{"compound": "Si23Al12.4O64.6 glass", "method": "DFT (r2SCAN)", "remark": "a learned potential made the glass", "static dielectric constant": 4.57}
{"compound": "Al32.7Sr7.7Si5O30N24.5 glass", "method": "DFT (r2SCAN)", "remark": "a learned potential made the glass", "static dielectric constant": 9.36}
{"compound": "amorphous In37Sn32Zn31 oxide", "method": "DFT (r2SCAN)", "remark": "a learned potential made the glass", "static dielectric constant": 15.2}
{"compound": "Ta23.3Si3.8Hf2.4O70.5 glass", "method": "DFT (r2SCAN)", "remark": "a learned potential made the glass", "static dielectric constant": 15.3}
{"compound": "Nb18.6La14O67.4 glass", "method": "DFT (r2SCAN)", "remark": "a learned potential made the glass", "static dielectric constant": 22.0}
{"compound": "Ti13.8Zr11.6Nb6.8O67.8 glass", "method": "DFT (r2SCAN)", "remark": "a learned potential made the glass", "static dielectric constant": 26.9}
{"compound": "GeAsTeSe glass (atomic ratio Ge:As:Te:Se = 34:10:28:28)", "method": "DFT (r2SCAN)", "remark": "a learned potential made the glass", "static dielectric constant": 16.6}
{"compound": "Si21.4B10.5Zr3.2O64.9 glass", "method": "DFT (r2SCAN)", "remark": "a learned potential made the glass", "static dielectric constant": 4.23}